Simulation summary

thermal ALD of Rh on Rh(111) from Rh(EtCp)(cod), then O2, then H2, doses: 10 Pa for 2 s then 100 Pa for 10 s then 100 Pa for 10 s, with 5 s purges, cod: 1,5-cyclooctadiene by a mean-field microkinetic model on optB88-vdW//rev-vdW-DF2 (worse than guessing on published processes) (remark: this model missed its lab check; the model has no sink for the precursor's carbon, so any that stays limits growth; no growth of Rh; that may be false, as this functional puts deposition too far uphill; not yet steady) → net Rh growth per cycle at 100 °C 0.0098 atoms/nm²